LDA predicts that MoTeSe [R3m] has a CBM effective mass of 0.53 m0.
AM05 predicts that Cd2MgZnAs2I2 [Pm] (2 + 2 superlattice) has an average volume per atom of 32.9 A^3/atom.
PBE predicts that B2 LiMg [Pm-3m] has an average volume per atom of 20.2 A^3/atom.
PBEsol predicts that ZrNbTi2Ge4 [Pmmm] (1:1 superlattice) has a density of 7.140 g cm⁻³, an average nearest-neighbor distance ⟨d_NN⟩ of 2.641 Å, a lattice constant a of 3.725 Å, a unit-cell edge length b of 4.709 Å, a cell length c of 7.562 Å and an average distance from Zr to its 12 nearest neighbors of 2.908 Å.
r²SCAN gives PbSiC2 [P63mc] (remark: doubtful: it includes the strain energy of another functional's geometry) a formation energy per atom of 0.77 eV per atom.
r²SCAN gives CsVI3 [P63/mmc] a net magnetic moment μ of 0.60 μB per atom.
SCAN gives BaPbHfSnO6 [P4mm] (1:1 superlattice) a CBM effective mass of 0.42 m0.
PBEsol predicts that HfSTe [P3m1] has a near-Fermi-level density of states (DOS, window half-width ≈ 0.4 eV) of 0.232 states/eV per atom.
PBEsol predicts that CdZnO2 [P-4m2] has a lattice constant a of 3.354 Å, a cell length c of 4.892 Å, a density of 6.330 g cm⁻³, an average nearest-neighbor distance ⟨d_NN⟩ of 2.030 Å and an average distance from Zn to its 4 nearest neighbors of 1.981 Å.
WC predicts that Ni2Pd2SiGe3 [Pm] (2:2 superlattice) has a theoretical band gap of 0.00 eV.
rev-vdW-DF2 predicts that a two-dimensional (2D) nanosheet of MoSSe (remark: doubtful) has an electron affinity of 3.86 eV.
r²SCAN gives CoPt2Ni [Pmmm] a net magnetic moment μ of 0.92 μB per atom.
r2SCAN+rVV10 predicts that a two-dimensional (2D) nanosheet of PtClBr (2L, θ = 180°, Br atop Pt) has a near-Fermi-level density of states (DOS, window half-width ≈ 0.2 eV) of 2.012 states/eV per atom.
GLLB-SC gives AlGaPAs [P-4m2] (2:2 superlattice) a CBM effective mass of 0.31 m0.
PBE+D3(BJ) predicts that ZrSnS2SeTe [P3m1] (1:1 superlattice) has an average volume per atom of 24.9 A^3/atom.
PET-OMat-S (machine-learned potential) predicts that Nb2W4IrPt [Pm] has a G_VRH of 106.2 GPa, a polycrystalline Young's modulus (Hill) of 280.4 GPa, a largest normal-mode wavenumber at the simulation cell's Brillouin-zone center of 298.2 cm^-1, a ν (Hill average) of 0.321, a longitudinal wave speed c_L in a polycrystal of 4.930 km s⁻¹ and a v_t (polycrystal) of 2.532 km s⁻¹.
LDA gives a sheet of BiSbSeTe2 a theoretical band gap of 0.75 eV.
LDA gives AlGaAsSb [Pm] (2 + 2 superlattice) an average volume per atom of 25.3 A^3/atom.
Stillinger-Weber (force field) gives Cd2TeSe [P63mc] an average volume per atom of 30.7 A^3/atom.
SCAN gives alpha-Ti [P63/mmc] a near-Fermi-level density of states (DOS, window half-width ≈ 0.4 eV) of 1.041 states/eV per atom.
PBE+D3(BJ) predicts that a two-dimensional (2D) nanosheet of In2TeSe (two stacked monolayers, same orientation, selenium over hollow sites) (remark: doubtful) has an E_vac − E_VBM of 5.07 eV.
MACE-MPA-0 (machine-learned potential) gives Al2NP [R3m] an elastic tensor component C44 of 54.94 GPa.
PBE predicts that MnP-type RhGe has a near-Fermi-level density of states (DOS, window half-width ≈ 0.4 eV) of 0.440 states/eV per atom.
PBE gives NiTa2 [Fm-3m] (remark: doubtful: it includes the strain energy of another functional's geometry) a formation energy per atom of 0.33 eV per atom.